1. PtTeSe₄ (C2/m, #12): r2SCAN+rVV10 calculated monolayer band gap 0.68 eV, calculated Eg,dir (monolayer) 0.73 eV, calculated Eg (monolayer, with SOC) 0.69 eV
2. K2Pb3(CO3)3F2 (P63/mmc): HSE06 hybrid DFT calculated monolayer band gap 4.55 eV
3. AsP3 (Cm): HSE06 hybrid DFT calculated monolayer band gap 1.51 eV
4. Ga2HfBr6 (P-31m): HSE06 hybrid DFT calculated monolayer band gap 3.20 eV
5. PbAl(OH)₂F₃ (P-1, #2): r2SCAN+rVV10 calculated monolayer band gap 5.25 eV, calculated Eg,dir (monolayer) 5.28 eV, calculated Eg (monolayer, with SOC) 4.95 eV
6. ZrS₃ (zirconium trisulfide) (P2₁/m, #11): HSE06 hybrid DFT calculated monolayer band gap 2.03 eV
7. V₂P₄S₁₃ (P-1, #2): r2SCAN+rVV10 calculated monolayer band gap 0.89 eV, calculated Eg,dir (monolayer) 0.89 eV
8. FeWCl₅ (C2/c, #15): r2SCAN+U+rVV10 calculated monolayer band gap 2.98 eV, calculated Eg,dir (monolayer) 3.01 eV, calculated Eg (monolayer, with SOC) 2.95 eV